Simulation summary

In experiments on undoped LiCl (NaCl structure, Fm-3m), the band gap is 9.5 eV (approximate value). According to TPSS, a neutral Cl vacancy in LiCl [Immm] (under +1.6% of biaxial strain in the (110) plane, 32-atom cell) has a calculated largest E_g near the Fermi energy of 4.065 eV and a calculated HOMO-LUMO energy gap ΔE_HL of 1.224 eV.
At the LDA level, trigonal In3NPAs [P3m1] (remark: doubtful: it includes the strain energy of another functional's geometry) shows a formation energy per atom of -0.01 eV/atom.
At the PBEsol level, substitutional zirconium on the hafnium site in trigonal HfNbAlC [P-3m1] (on 1 of 8 sublattice sites) shows an energy of substitution of 0.03 eV.
At the PBEsol level, neutral tantalum on the tungsten site in orthorhombic TaWN2 [Pmm2] (32 atoms per supercell, pure elements as reference) shows a defect formation enthalpy ΔH_f of -2.10 eV.
At the vdW-DF-C09 level, the tetragonal Ti2Mo2CN(100) surface [I-4m2] (8.4 Å thick film) shows a work function Φ of 3.60 eV.
According to PBE, the rhombohedral SrAg4As2(10-11) surface [R-3m] (11.8 Å thick film) has a surface energy σ of 0.86 J m⁻².
According to PBEsol, a neutral lithium interstitial in tetragonal WCrO4 [P-421m] (periodic cell with 24 atoms) has a maximum change in position of a host atom of 0.151 Å.
According to PBEsol, the rhombohedral CuTaO3(11-20) surface [R-3c] (5.2 Å thick film) has an ionisation energy of 5.69 eV.
According to rSCAN, monoclinic NaGaSiGeO6 [C2] (remark: doubtful: it includes the strain energy of another functional's geometry) has an energy of mixing ΔE_mix (reference states: NaGaSi2O6 and NaGaGe2O6, both in space group C2/c) of 4.133 meV/atom.
According to PBE+D3(BJ), substitutional iodine on the selenium site in trigonal ordered W0.5Mo0.5S1.5Se0.5 [P3m1] (on 1 of 4 sublattice sites) has an energy of substitution of 1.54 eV.
At the PBE level, tetragonal Rb2CdI4 [I4/mmm] shows an electron effective mass of 0.45 m₀.
At the PBEsol level, substitutional aluminum on the manganese site (site 2 of 2) in olivine-type Mn2SiS4 (on 1 of 8 sublattice sites) shows a net spin magnetisation per cell of 34 μ_B and a largest local magnetic moment (spin contribution) of 4.245 μ_B.
At the rev-vdW-DF2 level, orthorhombic ordered Ti2CTe1.5Se0.5 [Amm2] shows a formation energy per atom of -0.54 eV/atom.
At the PBE level, neutral gallium on the indium site in CuPt-ordered In0.5Ga0.5P [R3m] (28 atoms per supercell, pure elements as reference) (remark: doubtful: it includes the strain energy of another functional's geometry) shows a defect formation enthalpy ΔH_f of -0.61 eV.
According to PBE, the D023 ZrAl3(100) surface (6.0 Å thick film) has a mean density of states in a window of roughly ±0.2 eV centred on E_F of 0.691 states/eV per atom.
According to PBE, epsilon-Au3In has a formation energy per atom of -0.13 eV/atom.